{"formula": "W on Mo(110)-supported pseudomorphic bilayer Ta (one adatom)", "xc": "r2SCAN+rVV10", "remark": "the added element's arrangement is assumed", "distance to the nearest Ta atom (at its lowest site) [Å]": 2.50, "height above the clean surface's outermost atom (at its lowest site) [Å]": 1.77, "Bader charge (at its lowest site) [e]": -0.57, "magnitude of its Hirshfeld spin moment (at its lowest site) [μB]": 0.00}
{"formula": "Pb/Ta(110) (single adatom)", "xc": "r2SCAN+rVV10", "distance to the nearest Ta atom (at its lowest site) [Å]": 2.97, "height above the clean surface's outermost atom (at its lowest site) [Å]": 2.45, "Bader charge (at its lowest site) [e]": -0.12, "magnitude of its Hirshfeld spin moment (at its lowest site) [μB]": 0.00}